formula; space group; method; mean linear thermal expansion (1000 K) [ppm/K]; mean linear thermal expansion (1300 K) [ppm/K]
χ-Co3W; -; r²SCAN; 9.5; 9.5
Nb3S4; P63/m; r²SCAN; 9.5; 9.7